DFT results

HgZrO₃ in C2/m, #12
functional: r2SCAN+D4
mass per unit volume: 7.00 g cm⁻³
formation energy with respect to competing phases: 65 meV/atom

LiNb₂Se₄ in Pmma, #51
functional: r2SCAN+D4
mass per unit volume: 5.97 g cm⁻³
formation energy with respect to competing phases: -5 meV/atom
DOS(EF): 0.35 per eV per atom

tysonite LaF₃ in P-3c1, #165
functional: DFT-r2SCAN
mass per unit volume: 5.94 g cm⁻³
formation energy with respect to competing phases: -873 meV/atom
cohesive energy: 6.15 eV per atom
lab value: density = 5.941 g/cm³ (single crystal), cohesive energy = 6.13 eV per atom (heats of formation)

hexagonal LaBr₃
functional: DFT-r2SCAN
mass per unit volume: 4.94 g cm⁻³
formation energy with respect to competing phases: -254 meV/atom
cohesive energy: 4.28 eV per atom
lab value: density = 5.07 g/cm³, cohesive energy = 4.32 eV per atom (heats of formation)

RbBiTi₂O₆ in Imm2, #44
functional: DFT (LDA)
mass per unit volume: 6.59 g cm⁻³

MgIr₂Al in Fm-3m, #225, spin polarisation off
functional: DFT-r2SCAN
mass per unit volume: 12.98 g cm⁻³
DOS(EF): 0.233 per eV per atom

Li₂Y₃O₅ in C2/m, #12
functional: DFT-PBEsol
mass per unit volume: 4.82 g cm⁻³
DOS(EF): 0.18 per eV per atom

δ-Pd2Al3 in P-3m1
functional: r2SCAN+rVV10
mass per unit volume: 6.19 g cm⁻³
cohesive energy: 4.81 eV per atom
DOS(EF): 0.221 per eV per atom
lab value: density = 6.132 g/cm³ (X-ray)

Li₂BeF₄ in Fddd, #70
functional: r2SCAN+rVV10
mass per unit volume: 2.55 g cm⁻³
formation energy with respect to competing phases: 39 meV/atom
cohesive energy: 4.84 eV per atom

HgPb₂ in I4/mmm, #139
functional: DFT (LDA)
mass per unit volume: 12.84 g cm⁻³
DOS(EF): 0.39 per eV per atom
lab value: HgPb2 (body-centred tetragonal, I4/mmm): density = 12.1 g/cm³ (X-ray density)

BaBeSiO₄ in Cm, #8
functional: DFT-r2SCAN
mass per unit volume: 4.14 g cm⁻³
formation energy with respect to competing phases: 8 meV/atom
cohesive energy: 6.31 eV per atom

NaLi3Sn2 in P63/mmc
functional: DFT-r2SCAN
mass per unit volume: 3.52 g cm⁻³
cohesive energy: 2.37 eV per atom
DOS(EF): 0.252 per eV per atom

BaBiBS₄ in C2/m, #12
functional: DFT-r2SCAN
mass per unit volume: 4.50 g cm⁻³
formation energy with respect to competing phases: -4 meV/atom
cohesive energy: 4.30 eV per atom

Be₂Nb₂O₅ in R3m, #160
functional: DFT-r2SCAN
mass per unit volume: 5.13 g cm⁻³
cohesive energy: 6.24 eV per atom
DOS(EF): 0.248 per eV per atom

CuNbCl6 in R-3
functional: DFT-r2SCAN
mass per unit volume: 3.39 g cm⁻³
formation energy with respect to competing phases: 25 meV/atom
cohesive energy: 3.53 eV per atom

Pd₃Ag₅Cd₈ in P4/mmm, #123
functional: DFT-r2SCAN
mass per unit volume: 10.11 g cm⁻³
formation energy with respect to competing phases: 4 meV/atom
cohesive energy: 2.41 eV per atom
DOS(EF): 0.30 per eV per atom

LiMgSCl in Pmc2₁, #26
functional: DFT-r2SCAN
mass per unit volume: 1.88 g cm⁻³
formation energy with respect to competing phases: 39 meV/atom
cohesive energy: 3.72 eV per atom

CuSe in P-6m2, #187
functional: DFT-r2SCAN
mass per unit volume: 5.95 g cm⁻³
cohesive energy: 3.39 eV per atom
DOS(EF): 0.29 per eV per atom
lab value: CuSe (P63/mmc): density = 5.99 g/cm³ (298 K), cohesive energy = 603 kJ/mol (heats of formation)

NaCaC₂ in Imm2, #44
functional: DFT-r2SCAN
mass per unit volume: 2.07 g cm⁻³
formation energy with respect to competing phases: 236 meV/atom
DOS(EF): 0.23 per eV per atom

SrF in P4/nmm, #129
functional: vdW-DF3-opt2
mass per unit volume: 3.34 g cm⁻³
formation energy with respect to competing phases: 57 meV/atom
DOS(EF): 0.35 per eV per atom

RbBrF₄ in I4/mcm, #140
functional: DFT-r2SCAN
mass per unit volume: 3.41 g cm⁻³
formation energy with respect to competing phases: -65 meV/atom
cohesive energy: 2.67 eV per atom

LaRh₃Al₂ in P6/mmm, #191
functional: DFT-r2SCAN
mass per unit volume: 7.97 g cm⁻³
formation energy with respect to competing phases: 94 meV/atom
cohesive energy: 5.53 eV per atom
DOS(EF): 0.52 per eV per atom

Ti₃CdN in Pm-3m, #221
functional: DFT-r2SCAN
mass per unit volume: 6.19 g cm⁻³
cohesive energy: 4.88 eV per atom
DOS(EF): 0.61 per eV per atom

RbSb₂ in C2/m, #12
functional: r2SCAN+rVV10
mass per unit volume: 4.55 g cm⁻³
formation energy with respect to competing phases: -21 meV/atom
cohesive energy: 2.54 eV per atom

SmAuAs₂ in P4/nmm, #129
functional: r2SCAN+rVV10
mass per unit volume: 9.93 g cm⁻³
formation energy with respect to competing phases: 40 meV/atom
DOS(EF): 0.19 per eV per atom

Li₂VO(P₂O₇) in P2₁/c, #14
functional: r2SCAN+U
mass per unit volume: 2.97 g cm⁻³
formation energy with respect to competing phases: 33 meV/atom

K₃GaO₃ in C2/m, #12
functional: DFT-r2SCAN
mass per unit volume: 3.15 g cm⁻³
formation energy with respect to competing phases: -34 meV/atom
cohesive energy: 3.76 eV per atom

RhAu₃Cd₄ in P4/mmm, #123
functional: DFT (LDA)
mass per unit volume: 13.91 g cm⁻³
DOS(EF): 0.30 per eV per atom

KTi3O5N in Cmcm
functional: r2SCAN+rVV10
mass per unit volume: 3.47 g cm⁻³
cohesive energy: 6.37 eV per atom

NaLiTl2S4 in I-4m2
functional: DFT-r2SCAN
mass per unit volume: 5.45 g cm⁻³
cohesive energy: 2.99 eV per atom

Rh₃InN in Pm-3m, #221
functional: DFT-PBEsol
mass per unit volume: 10.83 g cm⁻³
DOS(EF): 1.10 per eV per atom

Sc₂ZrSi₂ in P4/mbm, #127
functional: DFT-r2SCAN
mass per unit volume: 4.11 g cm⁻³
formation energy with respect to competing phases: 111 meV/atom
cohesive energy: 5.37 eV per atom
DOS(EF): 0.73 per eV per atom